Calculated properties

We ran rev-vdW-DF2//r2SCAN+rVV10 on the etch step (*N)3SiF + HF(g) → (*N)2SiF2 + *NH (HF breaking the Si-N back bond) on a-Si3N4 (NH2 areal density = 4.3 nm⁻², NH areal density = 4.3 nm⁻²) (fourfold-coordinated Si, initially 1.61 Å from F and 1.74/1.74/1.75 Å from its N neighbors, 1.75 Å bond dissociates, 1.16 nm² simulation cell) (remark: not checked against measurements; its edge-sharing tetrahedra may be unusually reactive; one patch of a glass that a learned potential made; one site of one small amorphous model; the surface is metastable, as it has a lower form) and found that its energy of the product state with respect to the non-interacting reactants is 0.56 eV.